crystal & space group & functional & DOS at the Fermi level [per eV per atom] \\
\hline
monoclinic Mn$_4$Ni$_4$GeSi$_3$ & Pm & r2SCAN & 0.29 \\
L12 ScAl$_3$ & Pm$\bar{3}$m & r2SCAN & 0.30 \\
hexagonal Y$_3$IrIn$_5$ & P$\bar{6}$2m & r2SCAN & 0.33 \\
cubic Ce$_3$Pd$_{20}$Ge$_6$ & Fm$\bar{3}$m & r2SCAN & 0.49 \\
Ba4TeI4 & C2/m & r2SCAN+rVV10 & 0.45 \\
Hf2Zr3Co2 & C2/m & r2SCAN & 0.97 \\
orthorhombic Ti$_3$CS & Cmcm & r2SCAN & 0.43 \\
rhombohedral Ti$_3$MoC$_4$ & R$\bar{3}$m & r2SCAN & 0.24 \\